DFT results

We ran DD-PBE0 on HSE06 geometries on F on O's site next to Zr on Hf's site in monoclinic HfO2 (P21/c) (charge 0, spin 1/2, on the O site with 3 Hf at a mean 2.08 Å, about C1 symmetry, nucleus: Hf with 7 O at 2.06 to 2.24 Å, 3.36 Å from the atom with the most spin) and found that its spin density integrated over the atom's Voronoi cell is 0.062 electrons.
We ran HSE06 on a substitutional Co impurity at the Hf site in zircon-type HfSiO<sub>4</sub> (charge -3, spin 1, about C2v symmetry, nucleus: Co with 6 O at 2.15 to 2.28 Å, part of the defect and with the most spin) and found that its spin density integrated over the atom's Voronoi cell is 1.956 electrons, its s-projected spin magnetization within the atom's PAW sphere is 0.004 electrons, its N<sub>p</sub>↑ − N<sub>p</sub>↓ in the atom's PAW sphere is 0.005 electrons and its N<sub>d</sub>↑ − N<sub>d</sub>↓ in the atom's PAW sphere is 1.947 electrons.
When Ga on Si's site next to vanadium (V, which isn't a vacancy) on Si's site in 4H-SiC (P63mc) (4H polytype, charge -1, spin 1/2, on the hexagonal site of Si and the quasi-cubic site of Si, about Cs symmetry, nucleus: Si with 4 C at 1.86 to 1.89 Å, 3.1 Å from the atom with the most spin, mean of 4 alike) is calculated with DD-PBE0 on HSE06 geometries, the spin density integrated over the atom's Voronoi cell is 0.008 electrons.
When a complex of a substitutional Ti impurity at the Hf site and a substitutional Al impurity at the Zr site in HfZrO<sub>4</sub> (Pc, monoclinic) (polar orthorhombic phase, Hf and Zr in alternate (001) planes, charge 0, spin 1/2, about C1 symmetry, nucleus: Zr with 7 O at 2.03 to 2.30 Å, 3.69 Å from the atom with the most spin) is calculated with r²SCAN on HSE06 geometries (remark: a lower, rearranged state exists), the spin density integrated over the atom's Voronoi cell is -0.001 electrons.
When a complex of an interstitial Cr atom and a substitutional Zn atom in Si (charge -1, spin 5/2, about C3v symmetry, nucleus: Si with 4 Si at 2.32 to 2.36 Å, 4.83 Å from the atom with the most spin, mean of 3 alike) is calculated with r²SCAN on HSE06 geometries, the spin density integrated over the atom's Voronoi cell is 0.023 electrons.
We ran DD-PBE0 on HSE06 geometries on an interstitial vanadium atom in Ge (at the measured lattice, charge +2, spin 3/2, about Td symmetry, nucleus: Ge with 4 Ge at 2.44 to 2.52 Å and 1 V at 2.58 Å, 2.58 Å from the atom with the most spin, mean of 4 alike) and found that its spin density integrated over the atom's Voronoi cell is 0.020 electrons.
When a substitutional Tc impurity at the Zn site in ZnO (charge +1, spin 2, about Cs symmetry, nucleus: Tc with 5 O at 2.05 to 2.19 Å, part of the defect and with the most spin) is calculated with r²SCAN on HSE06 geometries, the spin density integrated over the atom's Voronoi cell is 3.168 electrons.
We ran DD-PBE0 on HSE06 geometries on a complex of a P-on-In antisite and a substitutional Mg impurity at the In site in InP (charge 0, spin 1/2, about C1 symmetry, nucleus: In with 4 P at 2.55 to 2.60 Å, 6.38 Å from the atom with the most spin) and found that its spin density integrated over the atom's Voronoi cell is 0.011 electrons.
When a complex of a B-on-N antisite and a substitutional Al impurity at the B site in hexagonal BN (at the measured lattice, charge +1, spin 1/2, about Cs symmetry, nucleus: Al with 3 N at 1.77 to 1.99 Å, part of the defect, 2.19 Å from the atom with the most spin) is calculated with HSE06, the spin density integrated over the atom's Voronoi cell is 0.128 electrons, the s-projected spin magnetization within the atom's PAW sphere is 0.018 electrons, the N<sub>p</sub>↑ − N<sub>p</sub>↓ in the atom's PAW sphere is 0.041 electrons and the N<sub>d</sub>↑ − N<sub>d</sub>↓ in the atom's PAW sphere is 0.008 electrons.
We ran PBEsol on HSE06 geometries on a complex of an O-site vacancy and a substitutional F impurity at the O site in hexagonal La<sub>2</sub>O<sub>3</sub> (charge -3, spin 1, on the O site with 6 La at a mean 2.73 Å and the O site with 4 La at a mean 2.39 Å, about C1 symmetry, nucleus: La with 5 O at 2.35 to 3.01 Å and 1 F at 2.91 Å, with the most spin) (remark: the ground state is unsure) and found that its spin density integrated over the atom's Voronoi cell is 0.350 electrons.
When Mg on C's site next to a vacancy of C in C (Fd-3m) (charge -3, spin 1/2, about Ci symmetry, nucleus: C with 3 C at 1.49 to 1.51 Å and 1 Mg at 2.07 Å, with the most spin, mean of 2 alike) is calculated with r²SCAN on HSE06 geometries, the spin density integrated over the atom's Voronoi cell is 0.204 electrons.
When a complex of a substitutional Sn impurity at the Ga site and a substitutional Fe impurity at the Ga site in GaN (charge 0, spin 2, about Cs symmetry, nucleus: Fe with 4 N at 2.00 to 2.10 Å, part of the defect and with the most spin) is calculated with PBEsol on HSE06 geometries, the spin density integrated over the atom's Voronoi cell is 3.422 electrons.
We ran PBEsol on HSE06 geometries on a complex of a substitutional Y impurity at the Al site and a substitutional N impurity at the O site in α-Al<sub>2</sub>O<sub>3</sub> (charge 0, spin 1/2, about C1 symmetry, nucleus: Al with 5 O at 1.83 to 1.99 Å and 1 N at 1.92 Å, 1.92 Å from the atom with the most spin) and found that its spin density integrated over the atom's Voronoi cell is 0.002 electrons.
When a substitutional Ru impurity at the In site in bixbyite In<sub>2</sub>O<sub>3</sub> (Ia-3, cubic) (charge +1, spin 1, on the In site with 6 O at a mean 2.18 Å, about Ci symmetry, nucleus: In with 6 O at 2.12 to 2.29 Å, 3.34 Å from the atom with the most spin, mean of 2 alike) is calculated with PBEsol on HSE06 geometries, the spin density integrated over the atom's Voronoi cell is 0.013 electrons.
When Ag on Al's site in wurtzite AlN (P63mc) (charge -1, spin 1/2, about C3v symmetry, nucleus: Ag with 4 N at 2.14 to 2.18 Å, part of the defect, 2.14 Å from the atom with the most spin) is calculated with PBEsol on HSE06 geometries, the spin density integrated over the atom's Voronoi cell is 0.289 electrons.
We ran DD-PBE0 on HSE06 geometries on a complex of a substitutional Nb impurity at the Sn site and a substitutional In impurity at the Sn site in rutile SnO<sub>2</sub> (P4<sub>2</sub>/mnm, tetragonal) (charge +1, spin 1/2, about Cs symmetry, nucleus: Sn with 6 O at 2.05 to 2.11 Å, 4.9 Å from the atom with the most spin, mean of 2 alike) and found that its spin density integrated over the atom's Voronoi cell is 0.000 electrons.